First-principles data

Task: estimate the PET-OMat-S (machine-learned potential) result for the (110) surface plane of SnSe (tin(II) selenide) (I4/mmm) (12.1-Å-thick slab).
Answer: surface energy 0.11 J/m²

Task: estimate the DFT (PBEsol) result for Nb2TiSi6 (C222) (remark: without LO-TO splitting).
Answer: highest zone-center phonon 407 cm⁻¹

Q: What does DFT (PBEsol) give for the neutral magnesium vacancy (site 2 of 2) in In6Mg6Sr (C2/m) (cell size N_atoms = 26)?
A: The density of states within about 0.4 eV of the Fermi level is 0.430 states/eV per atom.

Task: estimate the DFT (PBEsol) result for bromine at the fluorine position in FeKFCl2 (P4/mmm) (substitution level 1/6).
Answer: net spin moment of the cell 0.000 μB and largest spin moment on one atom 3.308 μB

Q: What does r2SCAN+rVV10 give for Au5MgAs (P4/mmm)?
A: The density of states within about 0.4 eV of the Fermi level is 0.352 states/eV per atom.

Q: What does MACE-MPA-0 (machine-learned potential) give for a neutral In vacancy (12-fold site) in HfCoIn5 (P4/mmm) (28-atom cell, from the pure elements)?
A: The formation energy is 0.45 eV.

Q: What does DFT (PBEsol) give for Sn6GaInPt4Sr4 (P1)?
A: The density is 8.825 g/cm³, the mean distance to the nearest neighbour is 2.830 Å, the lattice constant a is 6.149 Å, the lattice constant b is 8.741 Å, the lattice constant c is 8.742 Å and the mean distance from In to its 3 nearest neighbours is 2.801 Å.

Q: What does GW (G0W0 from PBEsol) give for Hg3CdBeS5 (P1)?
A: The calculated band gap is 1.13 eV.

Q: What does DFT (PBEsol) give for the (111) surface of Ni6BSn2 (Fm-3m) (8.7 Å film)?
A: The surface energy is 1.45 J/m².

Task: estimate the TASK result for the neutral selenium vacancy (site 3 of 3) in a sheet of Pt2Hf2S3Se5 (cell size N_atoms = 36) (remark: doubtful).
Answer: electron affinity 5.43 eV

Task: estimate the HSE06 hybrid DFT result for phosphorus at the silicon position (site 2 of 2) in Pt5Ti5Ge3Si2 (Cm) (substitution level 1/6) (remark: doubtful).
Answer: net spin moment of the cell 1 μB and largest spin moment on one atom 0.184 μB

Q: What does DFT (PBEsol) give for a (010)-oriented IrCaO4 surface (P21/c) (5.1-Å-thick slab)?
A: The magnetic moment is 0.16 μB per atom.

Q: What does DFT-LDA give for Cl substituting for S (site 1 of 3) in Ti3InS6 (P-3m1) (1 in 24) (remark: doubtful: it includes the strain energy of another functional's geometry)?
A: The substitution energy is -0.37 eV.

Task: estimate the HSE06 hybrid DFT result for cadmium at the mercury position in HgCu2SiSeTe3 (Cm) (substitution level 1/4).
Answer: calculated widest gap near the Fermi level 0.812 eV and calculated gap between filled and empty levels 0.812 eV

Task: estimate the r2SCAN+D3(BJ) result for a sheet of ZrSnBr6 (C2/m) (2-layer slab).
Answer: cleavage energy 0.21 J/m²

Q: What does r2SCAN meta-GGA give for Pb substituting for Sb in LiCu2SbSe4 (I-42m) (1 in 4)?
A: The substitution energy is -0.11 eV.

Q: What does HSE12s give for a (10-10)-oriented RuY6Sb2 surface (P-62m) (7.0-Å-thick slab) (remark: doubtful: it includes the strain energy of another functional's geometry)?
A: The surface energy is 0.87 J/m².

Q: What does HSEsol give for PdAu6Cu (P4/mmm)?
A: The density of states within about 0.4 eV of the Fermi level is 0.246 states/eV per atom.

Task: estimate the r2SCAN meta-GGA result for a (001)-oriented CoMo5Nb6 surface (Immm) (20.2-Å-thick slab).
Answer: density of states within about 0.2 eV of the Fermi level 0.755 states/eV per atom

Task: estimate the DFT (PBEsol) result for SnZn2SiAs4 (P1).
Answer: calculated band gap 0.00 eV

Q: What does PBEsol+DMFT give for a (11-20)-oriented Ni5Pd surface (P-6m2) (3.8-Å-thick slab)?
A: The largest lasting moment of a d shell in the paramagnet is 0.815 μB, the largest instantaneous moment of a d shell is 1.044 μB and the mass enhancement of the quasiparticles is 5.075.

Task: estimate the DFT (PBEsol) result for Zn3AuSr (I4mm).
Answer: lowest optical phonon at the zone centre (negative if imaginary) 64.37 cm⁻¹

Task: estimate the DFT-LDA result for ruthenium at the aluminum position in H-phase AlTi2C (substitution level 1/8) (remark: doubtful: it includes the strain energy of another functional's geometry).
Answer: substitution energy 1.58 eV

Q: What does r2SCAN meta-GGA give for LiCdBO3 (P-1)?
A: The formation energy is -2.15 eV per atom.